When gaseous TeMe(OtBu) (name: (tert-butoxo)(methyl)tellurium) is calculated with ωB97M-V//ωB97X-D3(BJ), the Te 5p AO contribution to the ionized MO (vertical ionization) is 88 %, the O 2p AO contribution to the ionized MO (vertical ionization) is 5 % and the r_rms of the orbital vacated on vertical ionisation is 1.7 angstrom.